Simulation summary

Crystal & System & Theory & Remark & Result \\
\hline
amorphous SiO2 with 4.1 OH per nm² & etch step (*O)SiF3 + HF(g) + NH3(g) → *OH + NH3(g) + SiF4(g) (HF breaking the last Si-O back bond, with NH3 as the proton's relay; once the site has reacted with 2 HF), at a site where one Si atom starts bonded to F at 1.56, F at 1.57, F at 1.57, O at 1.60 Å, 1.45 nm² cell & HSE06-D3(BJ)//r2SCAN+rVV10 & not checked against measurements; one patch of a glass that a learned potential made; one site of one small amorphous model; the surface is metastable, as it has a lower form & co-adsorption energy of both molecules before reaction (negative if bound) -1.28 eV; E_rxn, isolated reactants to isolated products -0.16 eV; final-state energy before desorption, relative to the separated reactants -1.08 eV; total desorption energy of both volatile products 0.92 eV \\
Si(111), with one H on each top Si atom & etch step (*Si)2Si(OH)2 + H2O(g) + NH3(g) → (*Si)Si(OH)3 + *SiH + NH3(g) (H2O breaking the Si-Si back bond, with NH3 as the proton's relay; once the site has reacted with 1 H2O), 1.15 nm² cell & HSE06-D3(BJ)//r2SCAN+rVV10 & not checked against measurements & co-adsorption energy of both molecules before reaction (negative if bound) -0.98 eV; E_rxn, isolated reactants to isolated products -0.63 eV; final-state energy before desorption, relative to the separated reactants -1.21 eV; ΔE_des of the gaseous product 0.58 eV \\
Ge(110), with one H on each top Ge atom & etch step (*Ge)(*GeH)GeF2 + HF(g) + H2O(g) → (*Ge)GeF3 + *GeH2 + H2O(g) (HF breaking the Ge-Ge chain bond, with H2O as the proton's relay; once the site has reacted with 1 HF), 1.36 nm² cell & RPBE//r2SCAN+rVV10 & not checked against measurements & co-adsorption energy of the two reactant molecules (negative if bound) -0.43 eV; E(separated products) − E(separated reactants) 0.61 eV; adsorbed product complex energy with respect to the isolated reactants 0.56 eV; desorption energy E_des of the volatile product 0.06 eV \\
β-Si3N4(0001) with 6.0 Si-H and 6.0 NH per nm² & etch step (*N)2(*NH)SiH + HF(g) + H2O(g) → (*N)2(*NH)SiF + H2(g) + H2O(g) (HF replacing H, with H2O as the proton's relay), 1.50 nm² cell & RPBE//r2SCAN+rVV10 & not checked against measurements & co-adsorption energy of both molecules before reaction (negative if bound) -0.32 eV; E_rxn, isolated reactants to isolated products -1.31 eV; final-state energy before desorption, relative to the separated reactants -1.32 eV; total desorption energy of both volatile products 0.00 eV \\
fluorinated monoclinic HfO2(001), with 7.6 bridging F per nm² & etch step *HfF2 + *O + HF(g) + H2O(g) → *HfF2-F + *O-H + H2O(g) (HF splitting its H-F bond over HfF2 and O, with H2O as the proton's relay), 1.06 nm² cell & HSE06-D3(BJ)//r2SCAN+rVV10 & not checked against measurements; the surface is metastable, as it has a lower form & co-adsorption energy of both molecules before reaction (negative if bound) -1.96 eV; E_rxn, isolated reactants to isolated products -1.54 eV; final-state energy before desorption, relative to the separated reactants -2.17 eV; ΔE_des of the gaseous product 0.64 eV \\
Si0.5Ge0.5(100)-(2×1), with one H on each dimer atom & etch step (*Si)SiF3 + HF(g) + H2O(g) → *SiH + H2O(g) + SiF4(g) (HF breaking the last Si-Si back bond, with H2O as the proton's relay; once the site has reacted with 2 HF), at the Si that starts bonded to F at 1.58, F at 1.59, F at 1.59 and Si at 2.33 Å, whose 2.33 Å bond breaks, 1.22 nm² cell & RPBE//r2SCAN+rVV10 & not checked against measurements; one random arrangement of the alloy & co-adsorption energy of the two reactant molecules (negative if bound) -0.34 eV \\
F-terminated rutile TiO2(110) with terminal and bridging fluorine densities of 5.2 and 5.2 nm⁻², respectively & etch step *TiF2 + *O + HF(g) + HF(g) → *TiF2-F + *O-H + HF(g) (HF splitting its H-F bond over TiF2 and O, with a second HF as the proton's relay), at a site where one Ti atom starts bonded to O at 1.86, O at 1.90, O at 1.90, O at 2.02, F at 1.97, F at 1.97 Å, 1.15 nm² cell & ωB97M-V//r2SCAN+rVV10 & not checked against measurements; sensitive to the slab's thickness; the surface is metastable, as it has a lower form & co-adsorption energy of both molecules before reaction (negative if bound) -0.59 eV; E_rxn, isolated reactants to isolated products 0.55 eV; final-state energy before desorption, relative to the separated reactants 0.22 eV \\